At the DFT (PBEsol) level, a neutral Sr vacancy in Sr2Au3Al4Sb (#115) (30-atom cell, chemical potentials of the pure elements) shows a formation energy of 3.07 eV.
At the hybrid DFT (HSE06) level, a neutral Al-on-As antisite (next to 4 Al) in GaAl5P4As2 (#156) (36-atom cell, chemical potentials of the pure elements) (remark: doubtful: it includes the strain energy of another functional's geometry) shows a formation energy of 4.35 eV.